According to MACE-MPA-0 (machine-learned potential), rhombohedral B4NAsSb2 (R3m) (remark: without LO-TO splitting) has a highest zone-center phonon of 926 cm⁻¹.

According to PBE, trigonal Hf2N2S (P-3m1) has a formation energy of -1.76 eV per atom.

According to MACE-MPA-0 (machine-learned potential), orthorhombic Ni8Ge3Si (Imm2) (3 GPa) has a volume of 11.5 Å³ per atom.

According to MACE-MPA-0+D3(BJ) (machine-learned potential), monoclinic YGaO3 (C2/m) (remark: without LO-TO splitting) has a highest zone-center phonon of 685 cm⁻¹.

At the PBE+D3(BJ) level, monoclinic TaVSe5 (Pm) (3 GPa) shows a lattice constant a of 6.115 Å, a lattice constant b of 3.511 Å, a lattice constant c of 7.489 Å, a density of 6.583 g/cm³, a mean distance to the nearest neighbour of 2.398 Å and a shortest distance from Ta to its first shell of neighbours of 2.445 Å.

According to PBE+D3, tetragonal BaSiO2S (P4/mmm) has a calculated band gap of 0.00 eV.

According to MACE-MPA-0 (machine-learned potential), Fe3GaN (Pm-3m) has a longitudinal speed of sound in a polycrystal of 5.863 km/s, a transverse speed of sound in a polycrystal of 3.019 km/s and an elastic Debye temperature of 458.1 K.

At the PBEsol0 level, Cd2AsI (P3m1) shows a calculated band gap of 0.98 eV.